Calculated properties

| Formula | Symmetry | Functional | ρλ product along the least favorable axis [×10⁻¹⁶ Ω m²] |
|---|---|---|---|
| AgPt4La2Si3 | P-4m2 | r2SCAN | 37.8 |
| Ga4InBa2Ge3 | P-4m2 | r2SCAN | 313 |
| Sc3Ru2In3 | P-62m | r2SCAN | 15.1 |
| Al2AgLa8 | Immm | r2SCAN | 25.5 |